First-principles data

With LDA, we obtain for CuAg in P4/nmm a density of states within about 0.2 eV of the Fermi level of 0.271 states/eV per atom.
Calculations on α-AuTi (applied [110]–[001] shear of +2.25%) with r²SCAN+SOC yield a density of states within about 0.2 eV of the Fermi level of 0.503 states/eV per atom, a mean Fermi velocity of 4.297 10⁵ m/s, an energy relative to the unstrained cell of 2.401 meV/atom and a shear stress of 2.069 GPa.
With r²SCAN, we obtain for Cu3Ti-type SnCu$_{3}$ ((010) in-plane biaxial strain of -3.6%) a density of states within about 0.2 eV of the Fermi level of 0.228 states/eV per atom and a mean in-plane stress, positive in tension of -6.249 GPa.
Calculations on NbHfSe$_{2}$Te$_{2}$ in P-3m1 with r²SCAN+rVV10 yield a density of states within about 0.2 eV of the Fermi level of 0.454 states/eV per atom.
Calculations on Cu$_{2}$ScInO$_{2}$Te$_{2}$ in P4mm with LAK yield a density of states within about 0.2 eV of the Fermi level of 0.234 states/eV per atom.
Calculations on Si$_{5}$C in I-4m2 ((001) plane strained biaxially by +2.25%, remaining dimensions unchanged) with r²SCAN yield a density of states within about 0.2 eV of the Fermi level of 0.025 states/eV per atom, an energy relative to the unstrained cell of 13.51 meV/atom and a mean in-plane stress, positive in tension of 5.603 GPa.
Calculations on ordered Ge$_{0.5}$Si$_{2.5}$C in Amm2 (at a pressure of 3 GPa) with vdW-DF3-opt2 yield a density of states within about 0.2 eV of the Fermi level of 0.116 states/eV per atom.
With LDA (VWN), we obtain for Hf2PdNi3Al2 in P-4m2 a density of states within about 0.2 eV of the Fermi level of 0.679 states/eV per atom.
With BLYP, we obtain for Pd$_{4}$TiMg$_{3}$ in P4/mmm (remark: doubtful) a density of states within about 0.2 eV of the Fermi level of 0.607 states/eV per atom.
Calculations on Cu$_{2}$AuMg$_{3}$ in P-3m1 with HISS yield a density of states within about 0.2 eV of the Fermi level of 0.235 states/eV per atom.
With HSE06, we obtain for InB$_{3}$Sb$_{4}$ in R3m (at a pressure of 10 GPa) a density of states within about 0.2 eV of the Fermi level of 0.220 states/eV per atom.
With LAK, we obtain for Al$_{2}$CuCo in P4/mmm (keeping the TiCuAl$_{2}$ lattice) a density of states within about 0.2 eV of the Fermi level of 0.348 states/eV per atom, a mean Fermi velocity of 6.132 10⁵ m/s, a spin polarisation near the Fermi level of -21.38 % and a largest spin moment on one atom of 1.635 μB.
Calculations on AlYZn4 in P6/mmm with optPBE-vdW yield a density of states within about 0.2 eV of the Fermi level of 0.339 states/eV per atom.
Calculations on In$_{2}$Pd in I4/mcm with LDA (remark: doubtful) yield a density of states within about 0.2 eV of the Fermi level of 0.363 states/eV per atom.
With r²SCAN+SOC, we obtain for Al$_{2}$RhRu$_{2}$Ti in Cmmm (ε = +2.4% along [010], all other strain components zero) a density of states within about 0.2 eV of the Fermi level of 0.364 states/eV per atom, an energy relative to the unstrained cell of 8.720 meV/atom and a uniaxial stress, positive in tension of 8.420 GPa.
With HSE06, we obtain for PtInSi in F-43m a density of states within about 0.2 eV of the Fermi level of 0.295 states/eV per atom and a mean Fermi velocity of 10.69 10⁵ m/s.
Calculations on Sn$_{4}$AuPd in P4/mmm with r²SCAN yield a density of states within about 0.2 eV of the Fermi level of 0.404 states/eV per atom, a Drude plasma energy (mean over directions) of 6.641 eV, a Drude plasma energy (in the basal plane) of 6.539 eV, a Drude plasma energy (along c) of 6.839 eV, a resistivity times mean free path, ρλ (mean over directions) of 11.65 10⁻¹⁶ Ω m² and a resistivity times mean free path, ρλ (in the basal plane) of 11.83 10⁻¹⁶ Ω m².
With PBEsol+SOC, we obtain for VZrTi$_{2}$Ge$_{2}$ in P-4m2 ((001) in-plane biaxial strain of -0.5%) a density of states within about 0.2 eV of the Fermi level of 0.885 states/eV per atom.
Calculations on Ni2AuCd in P4/mmm with PBEsol yield a density of states within about 0.2 eV of the Fermi level of 0.982 states/eV per atom and a mean Fermi velocity of 2.889 10⁵ m/s.
With r²SCAN-L, we obtain for half-Heusler MgPtSb in F-43m (+1% biaxial strain in the (110) plane, other dimensions held) a density of states within about 0.2 eV of the Fermi level of 0.431 states/eV per atom, a mean Fermi velocity of 7.674 10⁵ m/s, an energy relative to the unstrained cell of 2.633 meV/atom and a mean in-plane stress, positive in tension of 2.062 GPa.
With revTPSS, we obtain for W$_{5}$HfTa$_{2}$ in P-4m2 a density of states within about 0.2 eV of the Fermi level of 0.714 states/eV per atom.
Calculations on ordered Zr$_{0.5}$Ti$_{0.5}$Te$_{2}$ in P2/m (uniaxial strain ∥ [001]: -3%) with optB88-vdW (remark: doubtful) yield a density of states within about 0.2 eV of the Fermi level of 0.385 states/eV per atom.
With SG4, we obtain for Pd$_{2}$YCa in P4/mmm a density of states within about 0.2 eV of the Fermi level of 0.489 states/eV per atom and a mean Fermi velocity of 5.927 10⁵ m/s.
With HSE06, we obtain for ZnCu$_{2}$Hf in P4/mmm (keeping the HfIr$_{2}$Zn lattice) a density of states within about 0.2 eV of the Fermi level of 0.723 states/eV per atom.